{"compound": "Hf(NH)F2* → Hf(HF)NF* on Hf/N-terminated HfN(100)", "method": "rev-vdW-DF2", "remark": "this method puts whole depositions too far uphill", "reaction energy E_rxn, non-interacting separate adsorbates [eV]": 2.64}
{"compound": "polar orthorhombic (Pca21) HfO2 with Se on 1.56% of the anion sites", "system": "stress-free, Hf32O63Se cell, uniform polarization reversal through the tetragonal structure", "method": "PBEsol", "remark": "not checked against measurements; the tetragonal structure is no minimum here, so the path may pass by others", "transition-state energy for polarization switching, relative to the initial polar state [meV per formula unit]": 98.5, "energy of the switched state relative to the initial state, with the dopant sites unchanged [meV per formula unit]": 0.0, "P_s = ΔP/2 along the c axis [μC/cm2]": 56.3}
{"compound": "zinc-blende InAs", "system": "indium-site lanthanum, 1 × 10²⁰ neutral defects per cubic centimeter", "method": "HSE06 (partly with r2SCAN force constants) + T-matrix and Boltzmann transport", "remark": "the same calculation in r2SCAN missed its lab check; from a small supercell, whose images affect the defect strongly", "phonon thermal conductivity at 300 K with mean free paths limited to 20 nm by boundary scattering [W/(m·K)]": 2.67, "phonon thermal conductivity at 300 K with mean free paths limited to 100 nm by boundary scattering [W/(m·K)]": 4.85, "phonon thermal conductivity at 300 K with mean free paths limited to 1000 nm by boundary scattering [W/(m·K)]": 7.63}
{"compound": "monoclinic ZrO2", "space_group": "P2_1/c", "system": "zirconium-site titanium complexed with the oxygen self-interstitial, charge -1, spin 1/2, about C1 symmetry, nucleus: O with 2 O at 2.04 to 2.34 Å and 3 Zr at 2.13 to 2.32 Å, part of the defect and with the most spin", "method": "DD-PBE0 on HSE06 geometries", "remark": "this charge is never the stable one", "isotropic hyperfine parameter a for ¹⁷O [MHz]": -53.7, "anisotropic part b of the ¹⁷O hyperfine interaction (A∥ = a_iso + 2b) [MHz]": -93.8, "¹⁷O NQCC [MHz]": -8.30, "Voronoi spin population of the atom [electrons]": 0.580}
{"compound": "(2×1) dimer reconstruction of silicon (100) bearing one chemisorbed hydrogen atom on each dimer atom", "system": "reaction Si-H* + BCl3 → Si-Cl* + BHCl2 (ligand's swap with surface hydrogen), 1.18 nm² surface cell", "method": "HSE06-D3(BJ)//r2SCAN+rVV10 with a CCSD(T) cluster correction", "remark": "not checked against measurements", "energy of adsorption of the unreacted species (exothermic taken as negative) [eV]": -0.33, "reaction energy from separated reactants to separated products [eV]": -0.26, "ΔE (separated reactants → adsorbed products, before desorption) [eV]": -0.40, "energy change on desorption of the product molecule (adsorbed → gas) [eV]": 0.14}
{"compound": "hydroxylated (101) face of α-cristobalite SiO2 with 4.9 OH nm⁻² present as single silanols", "system": "band of the O-H stretch of weakly hydrogen-bonded OH bonded to Si (the lower in wavenumber of 2 such; one mode per cell) at the reacting site before the step O-HfCl3* + O → O-HfOCl2* + Cl (earlier: HfCl4 binds at O-H and loses Cl as HCl), 1.6 nm² supercell", "method": "PBEsol", "remark": "not checked against measurements; rough, from few k-points", "IR intensity per cell summed over both in-plane directions [km/mol]": 530}
{"compound": "intermediate of the gas-phase ligand exchange AlH(C2H5)2 + AlH3 → AlH2(C2H5) + AlH2(C2H5)", "system": "singlet state, old and new bonds both present", "method": "r2SCAN-D4//ωB97X-D3(BJ)", "remark": "not checked against measurements", "enthalpy relative to the separated reactants at 298 K [kJ/mol]": -131.8}
{"compound": "o-HfO2", "space_group": "Pca2_1", "system": "oxygen-site carbon complexed with hafnium-site silicon, charge +1, spin 1/2, on the O site with 4 Hf at a mean 2.18 Å, about C1 symmetry, nucleus: Si with 3 O at 1.66 to 1.68 Å and 1 C at 1.85 Å, part of the defect, 1.85 Å from the atom with the most spin", "method": "DD-PBE0 on HSE06 geometries", "remark": "the electron may be partly the host's own", "Voronoi spin population of the atom [electrons]": 0.022}